| Compound | Symmetry | Case | Functional | Remark | Result |
|---|---|---|---|---|---|
| Al2Ir | Fm-3m | - | HSE06 hybrid DFT | - | ΔE_f -0.82 eV per atom |
| Ag2FeNiZn4 | P4/mmm | - | DFT (PBEsol) | - | density of electronic states g(E) within roughly 0.4 eV on either side of the Fermi level 0.531 states/eV per atom; spin polarization near E_F -26.76 %; maximum spin magnetic moment on a single atom 2.240 Bohr magnetons |
| Co2Mn2PbSnZr2 | Pmn21 | (2+2) SL | r2SCAN meta-GGA | - | unit-cell parameter a 4.589 Å; b-axis length 9.162 Å; unit-cell parameter c 6.428 Å; avg. distance from Pb to its 8 NNs 2.835 Å |
| Ag2SnAs2 | P-3m1 | - | HSE06 hybrid DFT | - | computed band gap E_g 0.00 eV |
| Bi2O8SbV | P2/c | (2+2) SL | WC | doubtful | electron effective mass m* 1.03 m0 |
| Hf2HgN | P63/mmc | - | r2SCAN meta-GGA | - | density of electronic states g(E) within roughly 0.4 eV on either side of the Fermi level 0.322 states/eV per atom |
| Ge3SiTa2 | Amm2 | - | r2SCAN meta-GGA | - | ΔE_f -0.19 eV per atom |
| PdPtSe4 | Pca21 | (2+2) SL | PET-OMAD-S (machine-learned potential) | - | ΔE_f -0.27 eV per atom |